DFT results

We ran r2SCAN on monoclinic Cs1 O8 Pd1 Tc2 (C2/m) and found that its electrons per atom (filled shells, Cs 5p) is 6.0, its band centre from the valence band top (filled shells, Cs 5p) is -8.21 eV, its electrons per atom (filled shells, Pd 4d) is 8.6, its band centre from the valence band top (filled shells, Pd 4d) is -1.94 eV, its electrons per atom (filled shells, Tc 4d) is 4.3 and its band centre from the valence band top (filled shells, Tc 4d) is -6.86 eV.
When tetragonal Ge1 Nb1 Sc1 (I4/mmm) is calculated with r2SCAN, the electrons per atom (filled shells, Sc 3d) is 1.8, the band centre from the Fermi level (filled shells, Sc 3d) is -1.62 eV, the electrons per atom (filled shells, Nb 4d) is 4.3, the band centre from the Fermi level (filled shells, Nb 4d) is -2.06 eV, the electrons per atom (filled shells, Ge 4s) is 1.4 and the band centre from the Fermi level (filled shells, Ge 4s) is -8.90 eV.
We ran r2SCAN on hexagonal In1 N2 Y3 (P63/mmc) and found that its electrons per atom (filled shells, N 2p) is 4.1 and its band centre from the Fermi level (filled shells, N 2p) is -3.54 eV.
We ran r2SCAN on monoclinic Ag2 Ba1 F8 Ru1 (P2/m) and found that its electrons per atom (filled shells, Ag 4d) is 9.9, its band centre from the valence band top (filled shells, Ag 4d) is -1.39 eV, its electrons per atom (filled shells, Ba 5p) is 5.9, its band centre from the valence band top (filled shells, Ba 5p) is -11.04 eV, its electrons per atom (filled shells, Ru 4d) is 5.6 and its band centre from the valence band top (filled shells, Ru 4d) is -3.82 eV.
We ran r2SCAN on tetragonal Ir1 Pd4 Y5 (P4/mmm) and found that its electrons per atom (filled shells, Y 4d) is 2.0, its band centre from the Fermi level (filled shells, Y 4d) is -2.59 eV, its electrons per atom (filled shells, Ir 5d) is 8.0, its band centre from the Fermi level (filled shells, Ir 5d) is -2.57 eV, its electrons per atom (filled shells, Pd 4d) is 9.3 and its band centre from the Fermi level (filled shells, Pd 4d) is -3.45 eV.
When monoclinic Ir2 Rh1 Zn1 (C2/m) is calculated with r2SCAN, the electrons per atom (filled shells, Rh 4d) is 8.3, the band centre from the Fermi level (filled shells, Rh 4d) is -2.96 eV, the electrons per atom (filled shells, Ir 5d) is 8.0, the band centre from the Fermi level (filled shells, Ir 5d) is -3.43 eV, the electrons per atom (filled shells, Zn 3d) is 10 and the band centre from the Fermi level (filled shells, Zn 3d) is -7.39 eV.
When BaLa2Co3O9 (Cm) is calculated with r2SCAN+U, the electrons per atom (filled shells, Co 3d) is 6.9, the band centre from the Fermi level (filled shells, Co 3d) is -4.67 eV, the electrons per atom (filled shells, O 2p) is 5.0 and the band centre from the Fermi level (filled shells, O 2p) is -3.04 eV.
When tetragonal Ba1 Np1 O4 Rb1 (I4mm) is calculated with r2SCAN+U, the electrons per atom (filled shells, Rb 4p) is 5.9, the band centre from the valence band top (filled shells, Rb 4p) is -10.72 eV, the electrons per atom (filled shells, Ba 5p) is 5.9, the band centre from the valence band top (filled shells, Ba 5p) is -12.48 eV, the electrons per atom (filled shells, Np 6d) is 1.6 and the band centre from the valence band top (filled shells, Np 6d) is -3.86 eV.
We ran r2SCAN on cubic Au1 Mg2 Y1 (F-43m) and found that its electrons per atom (filled shells, Y 4d) is 2.9, its band centre from the Fermi level (filled shells, Y 4d) is -1.67 eV, its electrons per atom (filled shells, Au 5d) is 9.6 and its band centre from the Fermi level (filled shells, Au 5d) is -4.68 eV.
We ran r2SCAN+rVV10 on rhombohedral Ce1 K4 Te8 Y3 (R-3m) and found that its electrons per atom (filled shells, Te 5s) is 1.7, its band centre from the valence band top (filled shells, Te 5s) is -10.71 eV, its electrons per atom (filled shells, Te 5p) is 4.8 and its band centre from the valence band top (filled shells, Te 5p) is -2.29 eV.
We ran r2SCAN on HfZr9In2 (P4/mmm) and found that its electrons per atom (filled shells, In 5p) is 2.5 and its band centre from the Fermi level (filled shells, In 5p) is -2.32 eV.
When Mg3In4Ga2 (C2/c) is calculated with r2SCAN, the electrons per atom (filled shells, Ga 4p) is 2.5 and the band centre from the Fermi level (filled shells, Ga 4p) is -3.29 eV.
When monoclinic Au3 Cu2 Ga2 (C2/m) is calculated with r2SCAN, the electrons per atom (filled shells, Ga 4p) is 2.4 and the band centre from the Fermi level (filled shells, Ga 4p) is -4.36 eV.
When orthorhombic Ba8 Pd2 Pt1 Rh1 (Cmmm) is calculated with r2SCAN, the electrons per atom (filled shells, Ba 5p) is 6.0, the band centre from the Fermi level (filled shells, Ba 5p) is -13.97 eV, the electrons per atom (filled shells, Rh 4d) is 9.1, the band centre from the Fermi level (filled shells, Rh 4d) is -1.52 eV, the electrons per atom (filled shells, Pd 4d) is 9.7 and the band centre from the Fermi level (filled shells, Pd 4d) is -2.65 eV.
We ran r2SCAN on monoclinic Ga1 Ni4 Ti1 (C2/m) and found that its electrons per atom (filled shells, Ga 4p) is 2.7 and its band centre from the Fermi level (filled shells, Ga 4p) is -3.97 eV.
We ran r2SCAN+rVV10 on orthorhombic Ag1 Na1 Rb2 Se2 (Ibam) and found that its electrons per atom (filled shells, Rb 4p) is 6.0, its band centre from the valence band top (filled shells, Rb 4p) is -11.14 eV, its electrons per atom (filled shells, Ag 4d) is 9.9, its band centre from the valence band top (filled shells, Ag 4d) is -3.07 eV, its electrons per atom (filled shells, Se 4p) is 5.3 and its band centre from the valence band top (filled shells, Se 4p) is -1.40 eV.
When rhombohedral PdSe2 (palladium diselenide) (R-3m) is calculated with r2SCAN+rVV10, the electrons per atom (filled shells, Pd 4d) is 8.7, the band centre from the Fermi level (filled shells, Pd 4d) is -4.21 eV, the electrons per atom (filled shells, Se 4p) is 4.3 and the band centre from the Fermi level (filled shells, Se 4p) is -3.48 eV.
We ran r2SCAN on Na2LaYS4 (P2/m) and found that its electrons per atom (filled shells, La 5d) is 1.8, its electrons per atom (filled shells, La 4f) is 0.2, its band centre from the valence band top (filled shells, La 4f) is -0.74 eV, its electrons per atom (filled shells, Y 4d) is 1.7, its electrons per atom (filled shells, S 3p) is 4.9 and its band centre from the valence band top (filled shells, S 3p) is -1.25 eV.
We ran r2SCAN on orthorhombic Ag9 Pd2 Sr3 (Immm) and found that its electrons per atom (filled shells, Pd 4d) is 9.6, its band centre from the Fermi level (filled shells, Pd 4d) is -2.29 eV, its electrons per atom (filled shells, Ag 4d) is 9.9 and its band centre from the Fermi level (filled shells, Ag 4d) is -4.81 eV.
When monoclinic La2 S4 Sc1 Y1 (P2/m) is calculated with r2SCAN, the electrons per atom (filled shells, S 3p) is 4.6 and the band centre from the Fermi level (filled shells, S 3p) is -5.03 eV.
When BaNi2Ga (P63/mmc) is calculated with r2SCAN, the electrons per atom (filled shells, Ba 5p) is 6.0, the band centre from the Fermi level (filled shells, Ba 5p) is -13.93 eV, the electrons per atom (filled shells, Ni 3d) is 9.0, the band centre from the Fermi level (filled shells, Ni 3d) is -1.74 eV, the electrons per atom (filled shells, Ga 4s) is 1.4 and the band centre from the Fermi level (filled shells, Ga 4s) is -6.93 eV.
When MgInGa2 (Pmmn) is calculated with r2SCAN, the electrons per atom (filled shells, Ga 4p) is 2.3 and the band centre from the Fermi level (filled shells, Ga 4p) is -3.47 eV.
When RbInZrF6 (P-31c) is calculated with r2SCAN, the electrons per atom (filled shells, Rb 4p) is 6.0, the band centre from the valence band top (filled shells, Rb 4p) is -9.46 eV, the electrons per atom (filled shells, In 5s) is 1.8, the band centre from the valence band top (filled shells, In 5s) is -1.34 eV, the electrons per atom (filled shells, In 5p) is 0.4 and the band centre from the valence band top (filled shells, In 5p) is -4.22 eV.
We ran r2SCAN on Mg3Cu4Al2 (C2/m) and found that its electrons per atom (filled shells, Cu 3d) is 9.8, its band centre from the Fermi level (filled shells, Cu 3d) is -3.56 eV, its electrons per atom (filled shells, Al 3p) is 3.2 and its band centre from the Fermi level (filled shells, Al 3p) is -3.08 eV.